With ωB97M-V//ωB97X-D3(BJ), we obtain for the gas-phase abstraction RhCl(CO)2 + H → Rh(CO)2 + HCl a ratio of the Eckart tunneling-corrected to the uncorrected rate constant for the highest TS at 100 °C of 1, a ratio of the Eckart tunneling-corrected to the uncorrected rate constant for the highest TS at 200 °C of 1, a ratio of the Eckart tunneling-corrected to the uncorrected rate constant for the highest TS at 300 °C of 1 and a ratio of the Eckart tunneling-corrected to the uncorrected rate constant for the highest TS at 400 °C of 1. With ωB97M-V//ωB97X-D3(BJ), we obtain for the gas-phase ligand exchange MoCp(CO)2(NO) + AlH3 → MoH(CO)2(NO) + AlH2Cp a ratio of the Eckart tunneling-corrected to the uncorrected rate constant for the highest TS at 100 °C of 1, a ratio of the Eckart tunneling-corrected to the uncorrected rate constant for the highest TS at 200 °C of 1, a ratio of the Eckart tunneling-corrected to the uncorrected rate constant for the highest TS at 300 °C of 1 and a ratio of the Eckart tunneling-corrected to the uncorrected rate constant for the highest TS at 400 °C of 1. Calculations on the gas-phase reaction Si(CH3)3(OCH3) + cyclo[OSiH2OSiH2OSiH2] → Si(CH3)3(OSiH2OSiH2OSiH2OCH3) (second reactant: a molecular model of a siloxane ring of three Si; surface modeled: silica) with ωB97M-V//ωB97X-D3(BJ) yield a ratio of the Eckart tunneling-corrected to the uncorrected rate constant for the highest TS at 100 °C of 1, a ratio of the Eckart tunneling-corrected to the uncorrected rate constant for the highest TS at 200 °C of 1, a ratio of the Eckart tunneling-corrected to the uncorrected rate constant for the highest TS at 300 °C of 1 and a ratio of the Eckart tunneling-corrected to the uncorrected rate constant for the highest TS at 400 °C of 1. With ωB97M-V//ωB97X-D3(BJ), we obtain for the gas-phase abstraction Cu(dmap)2 + H → Cu(CH3N(CH2)CH2CH(CH3)O)(dmap) + H2 (dmap: 1-dimethylamino-2-propoxide) (remark: spin-contaminated) a ratio of the Eckart tunneling-corrected to the uncorrected rate constant for the highest TS at 100 °C of 1.1, a ratio of the Eckart tunneling-corrected to the uncorrected rate constant for the highest TS at 200 °C of 1.1, a ratio of the Eckart tunneling-corrected to the uncorrected rate constant for the highest TS at 300 °C of 1 and a ratio of the Eckart tunneling-corrected to the uncorrected rate constant for the highest TS at 400 °C of 1. With ωB97M-V//ωB97X-D3(BJ), we obtain for the gas-phase reaction Al(CH3)3 + SiF(OH)(OSiH3)2 → Al(OSiF(OSiH3)2)(CH3)2 + CH4 (second reactant: a molecular model of a silanol beside a fluoride; surface modeled: silica) a ratio of the Eckart tunneling-corrected to the uncorrected rate constant for the highest TS at 100 °C of 1, a ratio of the Eckart tunneling-corrected to the uncorrected rate constant for the highest TS at 200 °C of 1, a ratio of the Eckart tunneling-corrected to the uncorrected rate constant for the highest TS at 300 °C of 1 and a ratio of the Eckart tunneling-corrected to the uncorrected rate constant for the highest TS at 400 °C of 1. Calculations on the gas-phase abstraction Ru(C2H5)Cp(CO)2 + H → Ru(CH3CH)Cp(CO)2 + H2 with ωB97M-V//ωB97X-D3(BJ) yield a ratio of the Eckart tunneling-corrected to the uncorrected rate constant for the highest TS at 100 °C of 2.6, a ratio of the Eckart tunneling-corrected to the uncorrected rate constant for the highest TS at 200 °C of 1.9, a ratio of the Eckart tunneling-corrected to the uncorrected rate constant for the highest TS at 300 °C of 1.5 and a ratio of the Eckart tunneling-corrected to the uncorrected rate constant for the highest TS at 400 °C of 1.4. With ωB97M-V//ωB97X-D3(BJ), we obtain for the exchange reaction SiCl$_{4}$(g) + AlI$_{3}$(g) → SiCl$_{3}$I(g) + AlClI$_{2}$(g) a ratio of the Eckart tunneling-corrected to the uncorrected rate constant for the highest TS at 100 °C of 1, a ratio of the Eckart tunneling-corrected to the uncorrected rate constant for the highest TS at 200 °C of 1, a ratio of the Eckart tunneling-corrected to the uncorrected rate constant for the highest TS at 300 °C of 1 and a ratio of the Eckart tunneling-corrected to the uncorrected rate constant for the highest TS at 400 °C of 1. Calculations on the gas-phase silylation Ir(acac)(cod) + SiH4 → Ir(SiH3)(cod) + Hacac (Hacac: acetylacetone (enol), acac: acetylacetonate, cod: 1,5-cyclooctadiene) with ωB97M-V//ωB97X-D3(BJ) yield a ratio of the Eckart tunneling-corrected to the uncorrected rate constant for the highest TS at 100 °C of 1, a ratio of the Eckart tunneling-corrected to the uncorrected rate constant for the highest TS at 200 °C of 1, a ratio of the Eckart tunneling-corrected to the uncorrected rate constant for the highest TS at 300 °C of 1 and a ratio of the Eckart tunneling-corrected to the uncorrected rate constant for the highest TS at 400 °C of 1. Calculations on the gas-phase abstraction Ni(EtCp)2 + H → Ni(cyclo[C(CHCH3)CHCHCHCH])(EtCp) + H2 with ωB97M-V//ωB97X-D3(BJ) yield a ratio of the Eckart tunneling-corrected to the uncorrected rate constant for the highest TS at 100 °C of 3.2, a ratio of the Eckart tunneling-corrected to the uncorrected rate constant for the highest TS at 200 °C of 2, a ratio of the Eckart tunneling-corrected to the uncorrected rate constant for the highest TS at 300 °C of 1.6 and a ratio of the Eckart tunneling-corrected to the uncorrected rate constant for the highest TS at 400 °C of 1.4. With ωB97M-V//ωB97X-D3(BJ), we obtain for TiI4 + (CH3)2NNH2 → Ti(CH3N(CH3)NH)I3 + HI (protonolysis, gas phase) a ratio of the Eckart tunneling-corrected to the uncorrected rate constant for the highest TS at 100 °C of 1, a ratio of the Eckart tunneling-corrected to the uncorrected rate constant for the highest TS at 200 °C of 1, a ratio of the Eckart tunneling-corrected to the uncorrected rate constant for the highest TS at 300 °C of 1 and a ratio of the Eckart tunneling-corrected to the uncorrected rate constant for the highest TS at 400 °C of 1. Calculations on the gas-phase reaction H2O + SiCl(OSiH3)3 → HCl + Si(OH)(OSiH3)3 (second reactant: a molecular model of a chloride; surface modeled: silica) with ωB97M-V//ωB97X-D3(BJ) yield a ratio of the Eckart tunneling-corrected to the uncorrected rate constant for the highest TS at 100 °C of 1, a ratio of the Eckart tunneling-corrected to the uncorrected rate constant for the highest TS at 200 °C of 1, a ratio of the Eckart tunneling-corrected to the uncorrected rate constant for the highest TS at 300 °C of 1 and a ratio of the Eckart tunneling-corrected to the uncorrected rate constant for the highest TS at 400 °C of 1. Calculations on the gas-phase protolysis IrF6 + HCl → IrClF5 + HF with ωB97M-V//ωB97X-D3(BJ) yield a ratio of the Eckart tunneling-corrected to the uncorrected rate constant for the highest TS at 100 °C of 1, a ratio of the Eckart tunneling-corrected to the uncorrected rate constant for the highest TS at 200 °C of 1, a ratio of the Eckart tunneling-corrected to the uncorrected rate constant for the highest TS at 300 °C of 1 and a ratio of the Eckart tunneling-corrected to the uncorrected rate constant for the highest TS at 400 °C of 1. With ωB97M-V//ωB97X-D3(BJ), we obtain for the gas-phase reaction Ru(chd)(CO)2 + Si(OH)(CH3)(OSiH3)2 → RuH(OSi(CH3)(OSiH3)2)(chd)(CO)2 (second reactant: a molecular model of a silanol beside a methyl; surface modeled: a low-k organosilicate; chd: 1,3-cyclohexadiene) a ratio of the Eckart tunneling-corrected to the uncorrected rate constant for the highest TS at 100 °C of 2.6, a ratio of the Eckart tunneling-corrected to the uncorrected rate constant for the highest TS at 200 °C of 1.8, a ratio of the Eckart tunneling-corrected to the uncorrected rate constant for the highest TS at 300 °C of 1.5 and a ratio of the Eckart tunneling-corrected to the uncorrected rate constant for the highest TS at 400 °C of 1.3. With ωB97M-V//ωB97X-D3(BJ), we obtain for the gas-phase oxidative addition Rh(C2H4)2(acac) + HCl → RhH(C2H4)2(acac)Cl (acac: acetylacetonate) a ratio of the Eckart tunneling-corrected to the uncorrected rate constant for the highest TS at 100 °C of 1.4, a ratio of the Eckart tunneling-corrected to the uncorrected rate constant for the highest TS at 200 °C of 1.2, a ratio of the Eckart tunneling-corrected to the uncorrected rate constant for the highest TS at 300 °C of 1.1 and a ratio of the Eckart tunneling-corrected to the uncorrected rate constant for the highest TS at 400 °C of 1.1. With ωB97M-V//ωB97X-D3(BJ), we obtain for the metathesis reaction WBr5 + Si2H6 → WHBr4 + SiH3SiH2Br in the gas phase a ratio of the Eckart tunneling-corrected to the uncorrected rate constant for the highest TS at 100 °C of 1, a ratio of the Eckart tunneling-corrected to the uncorrected rate constant for the highest TS at 200 °C of 1, a ratio of the Eckart tunneling-corrected to the uncorrected rate constant for the highest TS at 300 °C of 1 and a ratio of the Eckart tunneling-corrected to the uncorrected rate constant for the highest TS at 400 °C of 1. With ωB97M-V//ωB97X-D3(BJ), we obtain for the gas-phase ligand exchange RhCp(CO)2 + AlCl3 → RhCl(CO)2 + AlCpCl2 a ratio of the Eckart tunneling-corrected to the uncorrected rate constant for the highest TS at 100 °C of 1, a ratio of the Eckart tunneling-corrected to the uncorrected rate constant for the highest TS at 200 °C of 1, a ratio of the Eckart tunneling-corrected to the uncorrected rate constant for the highest TS at 300 °C of 1 and a ratio of the Eckart tunneling-corrected to the uncorrected rate constant for the highest TS at 400 °C of 1. With ωB97M-V//ωB97X-D3(BJ), we obtain for the gas-phase reaction Mo(MeCp)(CO)2(NO) + SiH(NH2)3 → MoH(CO)2(NO) + Si(NH2)3(cyclo[C(CH3)CHCHCHCH]) (second reactant: a molecular model of a hydride on nitride; surface modeled: silicon nitride) (remark: another of the model's groups binds in the highest saddle, which may lie too low) a ratio of the Eckart tunneling-corrected to the uncorrected rate constant for the highest TS at 100 °C of 1, a ratio of the Eckart tunneling-corrected to the uncorrected rate constant for the highest TS at 200 °C of 1, a ratio of the Eckart tunneling-corrected to the uncorrected rate constant for the highest TS at 300 °C of 1 and a ratio of the Eckart tunneling-corrected to the uncorrected rate constant for the highest TS at 400 °C of 1. Calculations on the protonolysis reaction MoCl$_{4}$ + (CH$_{3}$)$_{3}$CNH$_{2}$ → Mo((CH$_{3}$)$_{3}$CNH)Cl$_{3}$ + HCl in the gas phase with ωB97M-V//ωB97X-D3(BJ) yield a ratio of the Eckart tunneling-corrected to the uncorrected rate constant for the highest TS at 100 °C of 1.1, a ratio of the Eckart tunneling-corrected to the uncorrected rate constant for the highest TS at 200 °C of 1, a ratio of the Eckart tunneling-corrected to the uncorrected rate constant for the highest TS at 300 °C of 1 and a ratio of the Eckart tunneling-corrected to the uncorrected rate constant for the highest TS at 400 °C of 1. Calculations on the exchange reaction RhCl(CO)$_{2}$(g) + AlH(CH$_{3}$)$_{2}$(g) → RhH(CO)$_{2}$(g) + Al(CH$_{3}$)$_{2}$Cl(g) with ωB97M-V//ωB97X-D3(BJ) yield a ratio of the Eckart tunneling-corrected to the uncorrected rate constant for the highest TS at 100 °C of 1, a ratio of the Eckart tunneling-corrected to the uncorrected rate constant for the highest TS at 200 °C of 1, a ratio of the Eckart tunneling-corrected to the uncorrected rate constant for the highest TS at 300 °C of 1 and a ratio of the Eckart tunneling-corrected to the uncorrected rate constant for the highest TS at 400 °C of 1. Calculations on the gas-phase reaction Si(CH3)3(N(CH3)2) + Si(NH2)4 → Si(CH3)3(NHSi(NH2)3) + HN(CH3)2 (second reactant: a molecular model of an amino group; surface modeled: silicon nitride) with ωB97M-V//ωB97X-D3(BJ) yield a ratio of the Eckart tunneling-corrected to the uncorrected rate constant for the highest TS at 100 °C of 1.1, a ratio of the Eckart tunneling-corrected to the uncorrected rate constant for the highest TS at 200 °C of 1.1, a ratio of the Eckart tunneling-corrected to the uncorrected rate constant for the highest TS at 300 °C of 1 and a ratio of the Eckart tunneling-corrected to the uncorrected rate constant for the highest TS at 400 °C of 1. Calculations on the gas-phase silylation NiCl2 + Si2H6 → Ni(SiH3)Cl + SiH3Cl with ωB97M-V//ωB97X-D3(BJ) (ωB97X-V for some structures) yield a ratio of the Eckart tunneling-corrected to the uncorrected rate constant for the highest TS at 100 °C of 1, a ratio of the Eckart tunneling-corrected to the uncorrected rate constant for the highest TS at 200 °C of 1, a ratio of the Eckart tunneling-corrected to the uncorrected rate constant for the highest TS at 300 °C of 1 and a ratio of the Eckart tunneling-corrected to the uncorrected rate constant for the highest TS at 400 °C of 1. Calculations on the gas-phase reaction Al(CH3)3 + cyclo[OSiH2OSiH2OSiH2OSiH2] → Al(OSiH2OSiH2OSiH2OSiH2CH3)(CH3)2 (second reactant: a molecular model of a siloxane ring of four Si; surface modeled: silica) with ωB97M-V//ωB97X-D3(BJ) yield a ratio of the Eckart tunneling-corrected to the uncorrected rate constant for the highest TS at 100 °C of 1, a ratio of the Eckart tunneling-corrected to the uncorrected rate constant for the highest TS at 200 °C of 1, a ratio of the Eckart tunneling-corrected to the uncorrected rate constant for the highest TS at 300 °C of 1 and a ratio of the Eckart tunneling-corrected to the uncorrected rate constant for the highest TS at 400 °C of 1. Calculations on the gas-phase reaction MoCl5 + Si(OH)(CH3)(OSiH3)2 → Mo(OSi(CH3)(OSiH3)2)Cl4 + HCl (second reactant: a molecular model of a silanol beside a methyl; surface modeled: a low-k organosilicate) with ωB97M-V//ωB97X-D3(BJ) yield a ratio of the Eckart tunneling-corrected to the uncorrected rate constant for the highest TS at 100 °C of 1, a ratio of the Eckart tunneling-corrected to the uncorrected rate constant for the highest TS at 200 °C of 1, a ratio of the Eckart tunneling-corrected to the uncorrected rate constant for the highest TS at 300 °C of 1 and a ratio of the Eckart tunneling-corrected to the uncorrected rate constant for the highest TS at 400 °C of 1. Calculations on the gas-phase oxygen transfer Ru(tmm)(CO)2 + N2O → RuO(tmm)(CO)2 + N2 (tmm: trimethylenemethane) with ωB97M-V//ωB97X-D3(BJ) yield an Eckart tunnelling correction κ at 100 °C for the highest transition state in the singlet channel of 1.5, an Eckart tunnelling correction κ at 200 °C for the highest transition state in the singlet channel of 1.3, an Eckart tunnelling correction κ at 300 °C for the highest transition state in the singlet channel of 1.2 and an Eckart tunnelling correction κ at 400 °C for the highest transition state in the singlet channel of 1.1. With ωB97M-V//ωB97X-D3(BJ), we obtain for the gas-phase insertion Si(CH3)3(N(CH3)2) + SiH2 → CH3N(CH3)Si(CH3)2SiH2CH3 a ratio of the Eckart tunneling-corrected to the uncorrected rate constant for the highest TS at 100 °C of 1.1, a ratio of the Eckart tunneling-corrected to the uncorrected rate constant for the highest TS at 200 °C of 1, a ratio of the Eckart tunneling-corrected to the uncorrected rate constant for the highest TS at 300 °C of 1 and a ratio of the Eckart tunneling-corrected to the uncorrected rate constant for the highest TS at 400 °C of 1. Calculations on the silylation channel of the gas-phase AlF$_{3}$ + SiH$_{2}$Cl$_{2}$ reaction leading to Al(SiHCl$_{2}$)F$_{2}$ + HF with ωB97M-V//ωB97X-D3(BJ) yield a ratio of the Eckart tunneling-corrected to the uncorrected rate constant for the highest TS at 100 °C of 1, a ratio of the Eckart tunneling-corrected to the uncorrected rate constant for the highest TS at 200 °C of 1, a ratio of the Eckart tunneling-corrected to the uncorrected rate constant for the highest TS at 300 °C of 1 and a ratio of the Eckart tunneling-corrected to the uncorrected rate constant for the highest TS at 400 °C of 1. With ωB97M-V//ωB97X-D3(BJ), we obtain for the exchange reaction GeCl$_{4}$(g) + Al(C$_{2}$H$_{5}$)$_{3}$(g) → GeCl$_{3}$CH$_{2}$CH$_{3}$(g) + Al(C$_{2}$H$_{5}$)$_{2}$Cl(g) a ratio of the Eckart tunneling-corrected to the uncorrected rate constant for the highest TS at 100 °C of 1, a ratio of the Eckart tunneling-corrected to the uncorrected rate constant for the highest TS at 200 °C of 1, a ratio of the Eckart tunneling-corrected to the uncorrected rate constant for the highest TS at 300 °C of 1 and a ratio of the Eckart tunneling-corrected to the uncorrected rate constant for the highest TS at 400 °C of 1. With ωB97M-V//ωB97X-D3(BJ) (ωB97X-V for some structures), we obtain for the exchange reaction WCl$_{6}$(g) + BH$_{3}$(g) → WHCl$_{5}$(g) + BH$_{2}$Cl(g) a ratio of the Eckart tunneling-corrected to the uncorrected rate constant for the highest TS at 100 °C of 1, a ratio of the Eckart tunneling-corrected to the uncorrected rate constant for the highest TS at 200 °C of 1, a ratio of the Eckart tunneling-corrected to the uncorrected rate constant for the highest TS at 300 °C of 1 and a ratio of the Eckart tunneling-corrected to the uncorrected rate constant for the highest TS at 400 °C of 1. Calculations on the gas-phase ligand exchange Cu(dmap)2 + AlH3 → CuH(dmap) + AlH2(dmap) (dmap: 1-dimethylamino-2-propoxide) with ωB97M-V//ωB97X-D3(BJ) yield a ratio of the Eckart tunneling-corrected to the uncorrected rate constant for the highest TS at 100 °C of 1, a ratio of the Eckart tunneling-corrected to the uncorrected rate constant for the highest TS at 200 °C of 1, a ratio of the Eckart tunneling-corrected to the uncorrected rate constant for the highest TS at 300 °C of 1 and a ratio of the Eckart tunneling-corrected to the uncorrected rate constant for the highest TS at 400 °C of 1. Calculations on the metathesis reaction RuCl2(CO)3 + BH3 → RuHCl(CO)3 + BH2Cl in the gas phase with ωB97M-V//ωB97X-D3(BJ) yield a ratio of the Eckart tunneling-corrected to the uncorrected rate constant for the highest TS at 100 °C of 1, a ratio of the Eckart tunneling-corrected to the uncorrected rate constant for the highest TS at 200 °C of 1, a ratio of the Eckart tunneling-corrected to the uncorrected rate constant for the highest TS at 300 °C of 1 and a ratio of the Eckart tunneling-corrected to the uncorrected rate constant for the highest TS at 400 °C of 1. Calculations on the gas-phase oxidative-addition pathway from CuCl + NH$_{3}$ to CuH(NH$_{2}$)Cl with ωB97M-V//ωB97X-D3(BJ) yield a κ$_{Eck}$ (highest-energy TS, triplet channel, 100 °C) of 9, a κ$_{Eck}$ (highest-energy TS, triplet channel, 200 °C) of 3.3, a κ$_{Eck}$ (highest-energy TS, triplet channel, 300 °C) of 2.2 and a κ$_{Eck}$ (highest-energy TS, triplet channel, 400 °C) of 1.7. Calculations on the abstraction reaction ReF$_{6}$ + H → ReF$_{5}$ + HF in the gas phase with ωB97M-V//ωB97X-D3(BJ) yield a ratio of the Eckart tunneling-corrected to the uncorrected rate constant for the highest TS at 100 °C of 3.9, a ratio of the Eckart tunneling-corrected to the uncorrected rate constant for the highest TS at 200 °C of 2.3, a ratio of the Eckart tunneling-corrected to the uncorrected rate constant for the highest TS at 300 °C of 1.7 and a ratio of the Eckart tunneling-corrected to the uncorrected rate constant for the highest TS at 400 °C of 1.5.